Simulation summary

| Compound | Case | Method | Transition-state interatomic distance of the H–H bond broken in the reaction [Å] | Minimum possible magnitude of the imaginary frequency at the saddle point [cm-1] |
|---|---|---|---|---|
| bare Au(111) facet | reaction H2 → H* + H* (dissociative adsorption), periodic surface cell, 1.16 nm² | r²SCAN+rVV10 | 1.28 | 918 |